Simulation summary

[rev-vdW-DF2//r2SCAN+rVV10] W(110) with a (2×1) overlayer of 0.5 ML O in threefold hollow sites, reaction MoO2Cl2 → MoO2Cl* + Cl* at a full inhibitor layer of (dimethylamino)trimethylsilane (bound by SiMe3(NMe2) → SiC3H9* + C2H6N*; 1.2 per nm²), 1.70 nm² supercell (remark: not checked against measurements; an unconfirmed saddle): E_TS relative to the separated reactants = -1.57 eV, ΔE‡ (from the adsorbed state) = 0.15 eV, E_TS(inhibited) − E_TS(uninhibited), each at its best site = 0.18 eV
[transition-state theory on ωB97M-V//r2SCAN+rVV10] a-HfO₂ with a surface OH coverage of 6.7 per nm², reaction C4H7O2* + H2O → nPrCOOH + OH* at a full inhibitor layer of butanoic acid (bound by nPrCOOH + OH* → C4H7O2* + H2O; 5.0 per nm²), 1.19 nm² supercell, gas pressure 10 Pa (remark: r2SCAN+rVV10 missed its lab check on layers' densities and losses; an upper limit; one patch of a glass that a learned potential made; the adsorbed product is no minimum; the loss may only thin the layer; the products lie above the transition state; the saddle covers only an earlier part of the step; the saddle may be that of another motion; the top comes before the co-reactant splits; with estimated vibrations): log10 of the net rate per site in s⁻¹ at 150 °C, ignoring competing reactions = -8.7, log10 of the net rate per site in s⁻¹ at 250 °C, ignoring competing reactions = -5.7, log10 of the net rate per site in s⁻¹ at 350 °C, ignoring competing reactions = -3.7, log10 of the net rate per site in s⁻¹ at 450 °C, ignoring competing reactions = -2.3
[r2SCAN+rVV10] bare Ru(0001) slab, reaction Co(iPr-amd)2 → Co(iPr-amd)* + iPr-amd* (Co(iPr-amd)2 = bis(N,N'-diisopropylacetamidinato)cobalt), 1.57 nm² supercell (remark: not checked against measurements): reaction energy from the separated reactants to the adsorbed products, with the surface annealed = -4.24 eV
[transition-state theory on optB88-vdW//r2SCAN+rVV10] Cu(100), with half a layer of Cl in fourfold hollows (c(2×2)), reaction Mo(CO)6 → Mo(CO)5* + CO* (and then CO leaves to the gas), 1.01 nm² cell, gas at 10 Pa (remark: r2SCAN+rVV10 missed its lab check on sticking probabilities; an upper limit): log10 of the net rate per site in s⁻¹ at 150 °C, ignoring competing reactions = -10.8, log10 of the net rate per site in s⁻¹ at 250 °C, ignoring competing reactions = -8.6, log10 of the net rate per site in s⁻¹ at 350 °C, ignoring competing reactions = -7.1, log10 of the net rate per site in s⁻¹ at 450 °C, ignoring competing reactions = -6.0
[transition-state theory on ωB97M-V//r2SCAN+rVV10] a-SiO₂ with a surface OH coverage of 4.1 per nm², reaction O-H* + Ru(EtCp)2 → O-Ru(EtCp)* + EtCpH (Ru(EtCp)2 = bis(ethylcyclopentadienyl)ruthenium) at a full inhibitor layer of (tert-butyl)(dimethylamino)dimethylsilane (bound by SiMe2(tBu)(NMe2) + H* → SiC6H15* + C2H7N; 2.1 per nm²), less one molecule per cell,, 1.45 nm² supercell, gas pressure 10 Pa (remark: not checked against measurements; a higher saddle may lie on the way; an unconfirmed saddle; one patch of a glass that a learned potential made; the slab has a lower form; with estimated vibrations): Arrhenius activation energy of the reaction from the adsorbed state at 250 °C = 2.66 eV, log10[k(250 °C)/s⁻¹] for the adsorbed precursor state reacting = -14.6, log10 of the backward rate constant (s⁻¹) at 250 °C = 8.8, log10 of the reactive sticking probability at 250 °C = -23.7
[transition-state theory on r2SCAN+rVV10] clean TiN (100) facet, reaction TiBr4 → TiBr3* + Br*, 1.16 nm² supercell, gas pressure 10 Pa (remark: this method missed its lab check on sticking probabilities): Arrhenius activation energy of the reaction from the adsorbed state at 250 °C = 0.98 eV, log10(A / s⁻¹) for the reaction from the adsorbed state at 250 °C = 13.3, log10[k(250 °C)/s⁻¹] for the adsorbed precursor state reacting = 3.8, log10 of the backward rate constant (s⁻¹) at 250 °C = 10.6, log10(r_fwd / s⁻¹) per site at 250 °C, reverse reaction neglected = 3.6
[transition-state theory on optB88-vdW//r2SCAN+rVV10] amorphous WO3 with 4.1 OH per nm² (a model of tungsten's native oxide), reaction O-H* + MoCl5 → O-MoCl4* + HCl at a full inhibitor layer of acetic acid (bound by AcOH + OH* → C2H3O2* + H2O; 3.4 per nm²), 1.46 nm² cell, gas at 10 Pa (remark: not checked against measurements; a product has no bond to the surface, and might desorb; a surface atom is drawn up, over an unknown barrier; an unconfirmed saddle; may be too low, as electrons probably enter the slab's coarsely sampled conduction band; one patch of a glass that a learned potential made; with estimated vibrations): log10 of the backward rate constant (s⁻¹) at 400 °C = 0.6
[transition-state theory on HSE06-D3(BJ)//r2SCAN+rVV10] a-Al₂O₃ with a surface OH coverage of 7.2 per nm², Mo(CO)6 adsorbed on a full inhibitor layer of trimethoxy(phenyl)silane (bound by SiPh(OMe)3 + H* → SiC8H11O2* + CH4O; 1.8 per nm²), 1.11 nm² supercell (remark: not checked against measurements; one patch of a glass that a learned potential made; the slab has a lower form; with estimated vibrations): activation energy for molecular desorption from the Arrhenius equation at 250 °C = 0.50 eV, log10(k_des/s⁻¹) for molecular desorption at 150 °C = 10.4, log10(k_des/s⁻¹) for molecular desorption at 250 °C = 11.6, log10(k_des/s⁻¹) for molecular desorption at 350 °C = 12.3
[r2SCAN+rVV10] bare Mo(110), reaction Mo(cht)(CO)3 → Mo(cht)(CO)2* + CO* (Mo(cht)(CO)3 = tricarbonyl(cycloheptatriene)molybdenum) at a full inhibitor layer of acetic acid (bound by AcOH → C2H3O* + O* + ½ H2; 3.9 per nm²), less one molecule per cell,, 1.54 nm² cell: Bader atomic charge of the C atom taking part in the reaction, at the transition state = -0.13 e
[r2SCAN+rVV10] a-Si₂N₂O surface with 1.7 NH₂ nm⁻², 3.4 OH nm⁻² and 3.4 NH nm⁻², reaction O-H* + Hf(OtBu)4 → O-Hf(OtBu)3* + tBuOH (Hf(OtBu)4 = tetrakis(tert-butoxo)hafnium), 1.18 nm² supercell (remark: crowded by its periodic images; one patch of a glass that a learned potential made; the slab has a lower form): Bader atomic charge of the H atom taking part in the reaction, at the transition state = 0.62 e, Bader atomic charge of the Hf atom taking part in the reaction, at the transition state = 2.67 e